First-principles data

compound, symmetry, system, theory, work function φ [eV]
Sc5Ag4In, P4/mmm, "(001) surface, ending in Sc over Ag, Sc, Ag, Sc and In", r²SCAN, 3.30